Li4ZrTiSi2O10 (P4mm, #99), +2.4% biaxial strain in the (001) plane by RPBE -> hole eff. mass (directional harmonic avg.) 1.562 m0
B2NP (R3m) by DFT-LDA (remark: doubtful: the gap is so narrow that the bands may be inverted) -> hole eff. mass (directional harmonic avg.) 0.304 m0
3C-SiC, +0.5% biaxial strain in the (001) plane by GFN1-xTB (tight binding) -> hole eff. mass (directional harmonic avg.) 0.724 m0, E_strain 0.615 meV atom⁻¹, average in-plane stress (tensile positive) 1.741 GPa [experimental value: unstrained SiC (3C, F-43m): hole mass 0.45 m_e]
KLaPdO3 (C2/m), -1.6% biaxial strain in the (010) plane by DFT (PBE) (remark: doubtful: the gap is so narrow that the bands may be inverted) -> hole eff. mass (directional harmonic avg.) 3.182 m0
K4PbI6 (Pbam, #55) by DFT (PBEsol) (remark: doubtful) -> hole eff. mass (directional harmonic avg.) 2.886 m0
Al5PAs2Sb2 (Cm, #8) by PBE+D3(BJ) -> hole eff. mass (directional harmonic avg.) 0.337 m0
Al2TaVO8 (P2, #3) by DFT (PBE) (remark: doubtful) -> hole eff. mass (directional harmonic avg.) 1.310 m0
InS (C2/m, #12), +0.5% biaxial strain in the (001) plane by rev-vdW-DF2 -> hole eff. mass (directional harmonic avg.) 0.303 m0
K3NaCr2O8 (P-3m1), -2% biaxial strain in the (10-10) plane by DFT (PBEsol) (remark: doubtful) -> hole eff. mass (directional harmonic avg.) 3.478 m0
MnNiF4 (Cmmm, #65), +2% biaxial strain in the (001) plane by DFT (PBEsol) (remark: doubtful) -> hole eff. mass (directional harmonic avg.) 3.069 m0
Cd3ZnS4 (Cm), +2.4% uniaxial strain along [100], other dimensions held by optB88-vdW -> hole eff. mass (directional harmonic avg.) 0.340 m0, E_strain 3.781 meV atom⁻¹, uniaxial stress (tension positive) 2.063 GPa
thortveitite-type In2Ge2O7, -2% uniaxial strain along [010] by DFT (PBEsol) (remark: doubtful) -> hole eff. mass (directional harmonic avg.) 1.142 m0